Compound	Case	Method	Remark	Impurity-induced excess boundary resistance (resistance × area) [fΩ m²]	Specific resistance [fΩ m²]	Mean reflection coefficient for electrons [%]	Landauer–Büttiker conductance per unit area [×10¹⁵ S/m²]
Zn-decorated (10-12)[1-210] symmetric tilt grain boundary in hcp Ru	substituting for Ru, 5.84 solute atoms per nm²	PBEsol + Landauer transport	the same calculation in r2SCAN missed its lab check on pure metals' clean boundaries; may not be converged	0.173	0.717	55.4	0.7727